Computed values

compound  system  theory  remark  result
Mo at the coincidence interface of Ru(0001) with N-terminated WC-type TaN(0001)  one solute atom per 1.01 nm², matched at 16:13 surface cells, rotated by 13.9°, TaN strained by 2.2% and 2.2%  DFT-r2SCAN  not checked against measurements; an idealized interface, with no sites tried inside the TaN  lowest segregation energy, referenced to a substitutional site in bulk Ru (negative values favour segregation) -0.88 eV
initially clean Cu(111) with 9.1 N atoms added per nm²  recoil ejection of N from the surface, 0.66 nm² slab at 0 K, outermost N launched along the outward normal, 3 bonds to substrate Cu  DFT-r2SCAN  -  average N-Cu bond length to the surface before the kick 1.79 Å; q_Bader of the kicked N (before the kick) -1.00 e; pre-recoil average Bader net charge of the copper atoms bonded to it 0.56 e